First-principles data

Within HSE06, Zr2O3Te in Pcca is found to have a computed Eg of 1.5 eV. Within r2SCAN, LaZr2N3 in No. 194 is found to have a ΔHf of -1.8 eV/atom. The (001) surface of K3Mg2SbO6 in C2/m was studied in band alignment in G0W0 (on r2SCAN's bands), where its IP (G0W0) equals 2.87 eV and its depth of the G0W0 quasiparticle conduction band edge below the vacuum level equals -3.29 eV. CsCo3PtO8 in No. 194 was studied in r2SCAN, where its net magnetic moment μ equals 0.0 μB/atom.